compound	case	functional	remark	avg. bond distance for La [Å]	La-site ECoN	avg. bond distance for Ti [Å]	Ti-site ECoN	avg. bond distance for P [Å]	P-site ECoN
α-PbO$_{2}$-type TiO$_{2}$ supercell of 16 formula units with 1 Ti replaced by La and another 1 by P	most stable of the configurations tested, unstressed, P1 space group	r2SCAN+rVV10	not checked against measurements; the α-PbO2-type cell is partly reconstructed; the α-PbO2-type cell's phonons weren't tested	2.379	6.6	1.932	5.2	1.552	4